Crystal & Symmetry & Case & Theory & Calculated smallest direct gap [eV] & expt. \\
\hline
trigonal Cd$_{2}$HgS$_{3}$ & P3m1 & +1% (0001) biaxial strain & PBEsol0 & 1.853 & - \\
LaYGeI$_{2}$ & - & two-dimensional crystal, biaxially strained in plane by +0.75% & PBE & 0.563 & - \\
rhombohedral PbAl$_{2}$TiO$_{6}$ & R32 & - & PBEsol+U & 1.462 & - \\
orthorhombic LiHS & Ama2 & [001], [010] shear strain component = +6.75% & GW (G0W0@PBE) & 5.776 & - \\
monoclinic CdSnSi$_{2}$O$_{6}$ & C2/c & +2.4% (001) biaxial strain & LDA & 2.809 & - \\
GaP & - & keeping the GaAs lattice & B3LYP & 1.929 & unstrained GaP (F-43m): smallest direct gap = 2.9 eV \\
zinc-blende ZnSe & F-43m & at 3 GPa & GW (G0W0@PBE) & 2.334 & ZnSe (F-43m) at ambient pressure: band gap = 2.71 eV (direct) \\
trigonal ordered In$_{0.5}$Ga$_{0.5}$S$_{0.25}$Se$_{0.75}$ & P3m1 & +1% strain applied along the [1$\bar{1}$00] axis & LDA & 0.190 & - \\
ZnF2 & P3121 & - & r²SCAN0 & 7.353 & ZnF2 (P42/mnm): band gap = 7.0 eV \\
matlockite-type CaFCl & - & at 10 GPa & GW (G0W0@PBE) & 8.601 & - \\
trigonal ordered In$_{0.75}$Ga$_{0.25}$Se$_{0.75}$S$_{0.25}$ & P3m1 & -2.4% biaxial (0001) strain at constant perpendicular cell length & PBE+D3(BJ) & 0.805 & - \\
Zn2SSe & P-4m2 & +1.5% biaxial strain in the (100) plane & RPBE & 1.645 & - \\